* NbFeNiGa [I-4m2], (100) surface, 7.7 Å film: r²SCAN+rVV10 E<sub>surf</sub> 2.77 J m⁻²
* Fe4PdNi5 [Pmmm], (110) surface, 4.1 Å film: HSE06 hybrid DFT (remark: doubtful: it includes the strain energy of another functional's geometry) E<sub>surf</sub> 1.80 J m⁻²
* Rb<sub>2</sub>TeO<sub>2</sub>F<sub>4</sub> (110) [C2/m], 10.4 Å slab: r²SCAN+D4 E<sub>surf</sub> 0.26 J m⁻²
* HgBiAs (11-20) [R3m], 4.0 Å slab: SG4 (remark: doubtful: it includes the strain energy of another functional's geometry) E<sub>surf</sub> 0.36 J m⁻²
* NbRuNiAl (110) [F-43m], 10.7 Å slab: PET-OMat-S (machine-learned potential) E<sub>surf</sub> 1.83 J m⁻²
* Ca<sub>2</sub>NF (001) [Fd-3m], 4.9 Å slab: r²SCAN+D3(BJ) E<sub>surf</sub> 0.84 J m⁻²
* BaSn<sub>2</sub>Te<sub>3</sub> (010) [P-1], 7.0 Å slab: PET-OMAD-S (machine-learned potential) E<sub>surf</sub> 0.45 J m⁻²
* Hf<sub>2</sub>Au<sub>3</sub>Cu (110) [P4mm], 9.8 Å slab: r2SCAN meta-GGA E<sub>surf</sub> 1.24 J m⁻²
* LaPt<sub>2</sub>Ga (11-20) [P6<sub>3</sub>/mmc], 10.9 Å slab: DFT (PBEsol) E<sub>surf</sub> 1.27 J m⁻²
* VGeO4 [I41md], (110) surface, 8.9 Å film: HSE06 hybrid DFT E<sub>surf</sub> 0.98 J m⁻²
* Y<sub>3</sub>PdAg<sub>2</sub> (11-20) [P-3m1], 5.0 Å slab: DFT (PBEsol) E<sub>surf</sub> 1.06 J m⁻²
* Nb<sub>7</sub>Ir<sub>6</sub> (10-11) [R-3m], 13.4 Å slab: r²SCAN+rVV10 E<sub>surf</sub> 3.16 J m⁻²